Crystal	Theory	Remark	Result
Be on α-Ga2O3(0001)	r²SCAN	-	interface energy -4.23 J/m²
I-42d AgAlSe<sub>2</sub>(110)/P-3m1 CaCd<sub>2</sub>As<sub>2</sub>(10-11)	r2SCAN+rVV10	-	work of separation 0.54 J/m²; shortest distance across 2.54 Å; interface dipole 1.34 eV
Tl on ZnO(000-1)	r²SCAN	-	interface energy 0.92 J/m²
amorphous Ti0.9Y0.1O1.19N0.51 on SiGe3	r2SCAN with hybrid band edges	a learned potential made the glass; this method failed its lab check	electron barrier 0.331 eV; hole barrier 1.98 eV
TiN(001) on TiO2(101) (rutile structure)	r2SCAN+rVV10 with HSE06 band edges	-	electron barrier 0.28 eV
crystalline Ti<sub>3</sub>Nb on top of a-Al<sub>2</sub>O<sub>3</sub>, interfacial oxygen 4.5 nm⁻²	r²SCAN	a learned potential made the glass; this method failed its lab check	effective work function 4.025 eV
Pnma Bi2S3(100) on Immm RbO(011)	r2SCAN+rVV10 with HSE06 band edges	-	valence offset (film less substrate) -1.16 eV
MgZnO (37.5% Mg)–ZnO heterointerface, pseudomorphic on ZnO(10−10)	HSE06+SOC	-	electron barrier from the first layer into the second -0.473 eV; calculated first layer's gap 3.312 eV; calculated second layer's gap 2.471 eV
1L-WSSe (S side down) contacted by Ca<sub>2</sub>N	r2SCAN+rVV10	-	unrelaxed work of separation 1.664 J/m²; spacing 2.548 Å; work function of the contact 3.566 eV; change of vacuum level on adding the sheet 0.401 eV
I4/mmm Hf<sub>3</sub>Te<sub>2</sub>(001)/P2<sub>1</sub>/m HfTe<sub>3</sub>(001)	r2SCAN+rVV10	-	work of separation 0.34 J/m²; shortest distance across 3.76 Å; contact potential -0.82 eV
Nb(110) in contact with ZrO<sub>2</sub>(−111) (baddeleyite structure)	r2SCAN+rVV10 with HSE06 band edges	-	electron barrier 1.26 eV
interface between Zr<sub>2</sub>Cu and InAlAs<sub>2</sub>(001)	r²SCAN	-	interface energy -0.65 J/m²